DFT results

r2SCAN gives Al₁₀LaRu₂ in Cmcm an absorption cross section per unit volume of a small sphere in water from 400 to 700 nm of 9.5 μm²/μm³ and an absorption cross section per unit volume of a small sphere in water from 700 to 1350 nm of 3.1 μm²/μm³.
r2SCAN predicts that Ga₃Ru₄Zr in R-3m has an absorption cross section per unit volume of a small sphere in water from 400 to 700 nm of 11 μm²/μm³ and an absorption cross section per unit volume of a small sphere in water from 700 to 1350 nm of 6.9 μm²/μm³.
r2SCAN gives AuCaIn₃ in P2₁/m an absorption cross section per unit volume of a small sphere in water from 400 to 700 nm of 12 μm²/μm³ and an absorption cross section per unit volume of a small sphere in water from 700 to 1350 nm of 3.9 μm²/μm³.
r2SCAN gives MgAgZn2 in Pmmn an absorption cross section per unit volume of a small sphere in water from 400 to 700 nm of 8.0 μm²/μm³ and an absorption cross section per unit volume of a small sphere in water from 700 to 1350 nm of 4.0 μm²/μm³.